Calculations on an O atom (bonded to 2 Ga and 1 Zn; 3.26 Å from the defect) at interstitial H (charge +1; as a hydroxyl; nearest metals Zn at 2.4 Å, Zn at 2.5 Å, In at 2.7 Å, Ga at 3.5 Å and In at 3.6 Å) in amorphous InGaZnO4 of low density (5.24 g/cm³) with LAK on r2SCAN geometries (remark: such values missed their lab check; a learned potential made the glass) yield a quadrupole coupling C_Q of ¹⁷O of 3.70 MHz.